First-principles data

## α-cristobalite SiO2(101) surface with 4.9 single silanol groups per nm², Cl atom (in Cl2H2NSi; bonded to Si; one of 2 alike) of the adsorbed product of the step O-SiCl3* + NH3 → O-SiCl2(NH2)* + HCl (earlier: SiCl4 binds at O-H and loses Cl as HCl), adsorbate coverage of 0.61 per nm²
HSE06 ΔSCF on r2SCAN+rVV10 geometries results
remark: its lab check passed, but had no case like this; the product may have lower forms
Cl 2p3/2 binding energy (referenced to the vacuum level of the adsorbate-free surface, calibrated to one measured line): 205.86 eV

## Si–Cl cleavage reaction of SiH3-Cl with HF2⁻ in water, 3 additional explicit water molecules, 1 M etchant, associative pathway, not the lowest path found
ωB97M-V/C-PCM//B3LYP-D4 results
remark: this method missed its lab check; rough, as a constrained structure stands in for a saddle
overall free-energy barrier ΔG‡ (25 °C, largest climb from the reactants or any earlier minimum): 35.8 kJ mol⁻¹

## reactant-side complex (gas-phase ligand exchange, AlH(CH3)2 + SiH2Cl2 → Al(CH3)2Cl + SiH3Cl), singlet state
r2SCAN-D4//ωB97X-D3(BJ) results
remark: not checked against measurements
enthalpy relative to the separated reactants at 298 K: -33.2 kJ mol⁻¹

## originally adsorbate-free Si(100) with buckled dimer rows in p(2×2) order, with 3.4 Cl nm⁻² added by adsorption, 1.18 nm² slab cell
r2SCAN+rVV10 results
nbb,broken per simulation cell: 0.0

## aqueous equilibrium C6H21N4³⁺ ⇌ C6H20N4²⁺ + H⁺, ligand, in any protonation state: triethylenetetramine
PBE0-D3(BJ)/SMD//B3LYP-D4 with 12 explicit outer waters results
remark: the method's mean absolute error on like measurements is 1.6 log units
pKa value at 25 °C: 7.9

## bare alpha-Al2O3 (0001), surface Al atom (bonded to 2 O, and to 2 F of the adsorbate; 0.9 Å above the adsorbate-free surface's top heavy atom) beside the adsorbed product of the step MoF6 → MoF5* + F*, adsorbate coverage of 0.73 per nm²
HSE06 ΔSCF on r2SCAN+rVV10 geometries results
remark: its lab check passed, but had no case like this; the product may have lower forms
ΔBE(Al 2p3/2) vs. the substrate peak: 0.27 eV

## an O vacancy in amorphous Ga-Zn oxide (Ga:Zn = 1:1), mean over 9 sites with 2 Ga + 1 Zn around the O site
DFT-HSE06 results
remark: a learned potential made the glass; probably too shallow; leaves out levels buried in the valence band
occupied Kohn–Sham defect level relative to the CBM, q = 0: -2.16 eV

## amorphous In-Ga oxide (In:Ga = 3:1), O atom (bonded to 3 In; 2.72 Å from the defect) at an O vacancy (charge +2; the missing O was bonded to 3 In; nearest metals In at 2.2 Å, In at 2.3 Å, In at 2.3 Å, In at 3.6 Å and In at 3.6 Å)
DFT-r2SCAN results
remark: such values missed their lab check; a learned potential made the glass
¹⁷O quadrupolar coupling constant C_Q: 2.82 MHz
EFG asymmetry parameter η: 0.32